When a Ga atom (bonded to 4 O; 3.43 Å from the defect) at an O vacancy holding two H (charge 0; as two H on metals; the missing O was bonded to 1 In, 1 Ga and 1 Zn; nearest metals Ga at 1.8 Å, Zn at 2.2 Å, In at 2.3 Å, Zn at 2.8 Å and Ga at 3.6 Å) in amorphous InGaZnO4 is calculated with HSE06 on r²SCAN geometries (remark: such values missed their lab check; a learned potential made the glass; includes a lasting rearrangement of the glass; the sign means little, as η is near 1), the C_Q (e²qQ/h) of ⁷¹Ga is -13.9 MHz.
We ran r²SCAN with semicore states on a Ga atom (bonded to 5 O at 1.87 to 2.07 Å) in Ga₂O₃ in the amorphous phase (defect-free quenched configuration #4) (remark: such values missed their lab check; a learned potential made the glass) and found that its C_Q (e²qQ/h) of ⁷¹Ga is -16.6 MHz.
When a Ga atom (bonded to 4 O; 3.60 Å from the defect) at an O vacancy holding one H (charge +1; as H on metal; the missing O was bonded to 1 In and 3 Zn; nearest metals Zn at 1.7 Å, Zn at 1.9 Å, In at 2.2 Å, Zn at 2.5 Å and Ga at 3.6 Å) in amorphous mixed oxide of indium, gallium and zinc in the atomic proportions 1:1:4 is calculated with DFT (r2SCAN) (remark: such values missed their lab check; a learned potential made the glass; the sign means little, as η is near 1), the C_Q (e²qQ/h) of ⁷¹Ga is 11.1 MHz and the electric field gradient asymmetry parameter is 0.98.
We ran HSE06 on r²SCAN geometries on a Ga atom (bonded to 4 O at 1.85 to 1.88 Å) in a-Ga-Zn-O (cation ratio Ga:Zn = 5:1) (defect-free quenched configuration #2) (remark: such values missed their lab check; a learned potential made the glass) and found that its C_Q (e²qQ/h) of ⁷¹Ga is 15.0 MHz.
When a Ga atom (bonded to 4 O; to 5 O without the defect; 2.12 Å from the defect) at an O vacancy (charge +2; the missing O was bonded to 1 Ga and 3 Zn; nearest metals Ga at 2.1 Å, Zn at 2.2 Å, Zn at 2.2 Å, Zn at 2.2 Å and Ga at 3.0 Å) in a-Ga-Zn-O (cation ratio Ga:Zn = 1:1) is calculated with DFT (r2SCAN) (remark: such values missed their lab check; a learned potential made the glass; includes a lasting rearrangement of the glass), the C_Q (e²qQ/h) of ⁷¹Ga is -24.5 MHz and the electric field gradient asymmetry parameter is 0.56.
We ran LAK on r²SCAN geometries on a Ga atom (bonded to 4 O; 3.03 Å from the defect) at interstitial H (charge +1; as a hydroxyl; nearest metals In at 2.6 Å, In at 2.7 Å, In at 2.7 Å, In at 3.0 Å and Ga at 3.0 Å) in amorphous In-Ga oxide (In:Ga = 1:1) (remark: such values missed their lab check; a learned potential made the glass; includes a lasting rearrangement of the glass) and found that its C_Q (e²qQ/h) of ⁷¹Ga is 25.9 MHz.
When a Ga atom (bonded to 4 O at 1.82 to 1.90 Å) in amorphous In-Ga-Zn oxide (In:Ga:Zn = 2:1:2) (defect-free, quenched sample 1) is calculated with LAK on r²SCAN geometries (remark: such values missed their lab check; a learned potential made the glass), the C_Q (e²qQ/h) of ⁷¹Ga is 17.8 MHz.
We ran LAK on r²SCAN geometries on a Ga atom (bonded to 4 O; 3.45 Å from the defect) at an O vacancy (charge 0; the missing O was bonded to 2 In and 2 Zn; nearest metals In at 1.3 Å, In at 1.8 Å, Zn at 2.3 Å, Zn at 2.7 Å and Ga at 3.5 Å) in amorphous mixed oxide of indium, gallium and zinc in the atomic proportions 2:1:1 (remark: such values missed their lab check; a learned potential made the glass; includes a lasting rearrangement of the glass) and found that its C_Q (e²qQ/h) of ⁷¹Ga is -29.8 MHz.
We ran HSE06 on r²SCAN geometries on a Ga atom (bonded to 5 O at 1.89 to 2.00 Å) in a-In-Ga-O (cation ratio In:Ga = 1:2) (defect-free quenched configuration #1) (remark: such values missed their lab check; a learned potential made the glass) and found that its C_Q (e²qQ/h) of ⁷¹Ga is 20.4 MHz.
When a Ga atom (bonded to 4 O; 2.43 Å from the defect) at interstitial H (charge +1; as a hydroxyl; nearest metals Ga at 2.4 Å, In at 2.6 Å, In at 2.6 Å, Zn at 2.7 Å and In at 2.8 Å) in amorphous mixed oxide of indium, gallium and zinc in the atomic proportions 3:1:2 is calculated with LAK on r²SCAN geometries (remark: such values missed their lab check; a learned potential made the glass), the C_Q (e²qQ/h) of ⁷¹Ga is -10.1 MHz.
When a Ga atom (bonded to 5 O at 1.90 to 1.97 Å) in amorphous mixed oxide of indium, gallium and zinc in the atomic proportions 10:1:1 (defect-free quenched configuration #3) is calculated with DFT (r2SCAN) (remark: such values missed their lab check; a learned potential made the glass), the C_Q (e²qQ/h) of ⁷¹Ga is 14.8 MHz and the electric field gradient asymmetry parameter is 0.64.
We ran DFT (r2SCAN) on a Ga atom (bonded to 5 O; to 4 O without the defect; 3.40 Å from the defect) at interstitial H (charge -1; as H on metal; nearest metals Ga at 1.6 Å, Ga at 2.5 Å, In at 2.7 Å, Ga at 2.9 Å and Ga at 3.4 Å) in amorphous In-Ga-Zn oxide (In:Ga:Zn = 1:4:1) (remark: such values missed their lab check; a learned potential made the glass; usually not the lowest form at this charge) and found that its C_Q (e²qQ/h) of ⁷¹Ga is 12.2 MHz and its electric field gradient asymmetry parameter is 0.75.
We ran HSE06 on r²SCAN geometries on a Ga atom (neighbours O at 1.80, 1.80, 1.85 and 1.91 Å; nearest metal Zn at 2.98 Å; 2.42 Å from the defect) at interstitial H (charge +1; as a hydroxyl; nearest metals Ga at 2.4 Å, Zn at 2.5 Å, Ga at 3.2 Å, In at 3.3 Å and In at 3.6 Å) in amorphous mixed oxide of indium, gallium and zinc in the atomic proportions 1:1:2 (remark: such values missed their lab check; a learned potential made the glass; the sign means little, as η is near 1) and found that its C_Q (e²qQ/h) of ⁷¹Ga is 16.4 MHz and its electric field gradient asymmetry parameter is 1.
When a Ga atom (bonded to 5 O at 1.86 to 2.13 Å) in amorphous mixed oxide of indium, gallium and zinc in the atomic proportions 4:2:3 (defect-free quenched configuration #6) is calculated with HSE06 on r²SCAN geometries (remark: such values missed their lab check; a learned potential made the glass), the C_Q (e²qQ/h) of ⁷¹Ga is -19.4 MHz.
We ran LAK on r²SCAN geometries on a Ga atom (with a share of the trapped electrons; neighbours O at 1.84, 1.90 and 1.99 Å; nearest metal In at 2.82 Å; 1.6 Å from the defect) at an O vacancy holding one H (charge -1; as H on metal; the missing O was bonded to 4 In; nearest metals Ga at 1.6 Å, In at 2.2 Å, In at 2.3 Å, In at 2.6 Å and In at 3.7 Å) in a-In-Ga-O (cation ratio In:Ga = 3:1) (remark: such values missed their lab check; a learned potential made the glass; it may ionize in a larger cell; metals trap two of the electrons, and in HSE06 such forms are almost never as stable as charge +1; the sign means little, as η is near 1) and found that its C_Q (e²qQ/h) of ⁷¹Ga is 26.0 MHz and its electric field gradient asymmetry parameter is 0.92.
When a Ga atom (bonded to 4 O; to 5 O without the defect; 3.34 Å from the defect) at interstitial H (charge +1; as a hydroxyl; nearest metals In at 2.7 Å, Ga at 2.9 Å, In at 2.9 Å, Ga at 3.2 Å and Ga at 3.3 Å) in amorphous mixed oxide of indium, gallium and zinc in the atomic proportions 1:2:1 is calculated with LAK on r²SCAN geometries (remark: such values missed their lab check; a learned potential made the glass; includes a lasting rearrangement of the glass; the sign means little, as η is near 1), the C_Q (e²qQ/h) of ⁷¹Ga is 17.5 MHz.
When a Ga atom (bonded to 5 O; 3.79 Å from the defect) at an O vacancy holding two H (charge 0; as two H on metals; the missing O was bonded to 1 In, 1 Ga and 2 Zn; nearest metals Ga at 1.9 Å, Zn at 2.1 Å, Zn at 2.1 Å, In at 2.4 Å and Zn at 3.3 Å) in amorphous mixed oxide of indium, gallium and zinc in the atomic proportions 2:1:3 is calculated with HSE06 on r²SCAN geometries (remark: such values missed their lab check; a learned potential made the glass), the C_Q (e²qQ/h) of ⁷¹Ga is 5.8 MHz.
We ran DFT (r2SCAN) on a Ga atom (bonded to 4 O; 3.49 Å from the defect) at an O vacancy holding one H (charge -1; as H on metal; the missing O was bonded to 1 In and 2 Ga; nearest metals Ga at 1.5 Å, Ga at 1.7 Å, In at 2.7 Å, Zn at 3.1 Å and In at 3.5 Å) in amorphous mixed oxide of indium, gallium and zinc in the atomic proportions 1:3:2 (remark: such values missed their lab check; a learned potential made the glass; metals trap two of the electrons, and in HSE06 such forms are almost never as stable as charge +1) and found that its C_Q (e²qQ/h) of ⁷¹Ga is -13.9 MHz and its electric field gradient asymmetry parameter is 0.61.
We ran HSE06 on r²SCAN geometries on a Ga atom (bonded to 4 O at 1.83 to 1.86 Å) in a-In-Ga-O (cation ratio In:Ga = 2:1) (defect-free quenched configuration #2) (remark: such values missed their lab check; a learned potential made the glass) and found that its C_Q (e²qQ/h) of ⁷¹Ga is -12.3 MHz.